We ran HISS on interstitial O near the orthorhombic Hf0.5Zr0.5O2(100)/amorphous Al2O3 interface (4.7 Å into the orthorhombic Hf0.5Zr0.5O2 from interface 2, bonded to 1 Hf + 2 Zr at charge 0, bonded to 2 Hf + 2 Zr at charge -2) (remark: one site in one model; shallow levels aren't counted; the defect moves or rebonds away from this site; its depth differs with its charge) and found that its stable charge with the Fermi level at the VBM of orthorhombic Hf0.5Zr0.5O2 is 0.00 e and its stable charge with the Fermi level at the CBM of orthorhombic Hf0.5Zr0.5O2 is -2 e.
When interstitial O near the orthorhombic Hf0.5Zr0.5O2(100)/amorphous SiO2 interface (located 0.8 Å inside the amorphous SiO2 layer from interface 2, coordinated by 1 O + 1 Si at charge +2 and by 1 Hf + 2 Si at charge -2) is calculated with HISS (remark: one site in one model; shallow levels aren't counted; includes a wider rearrangement of the stack; its rebonding leaves an atom further out short of a bond), the stable charge with the Fermi level at the VBM of orthorhombic Hf0.5Zr0.5O2 is 2 e and the stable charge with the Fermi level at the CBM of orthorhombic Hf0.5Zr0.5O2 is -2 e.